{"compound": "Ni4TiGeO8", "space_group": "F-43m", "system": "+2.25% biaxial strain in the (111) plane", "method": "DFT (PBEsol)", "theoretical band gap [eV]": 0.45}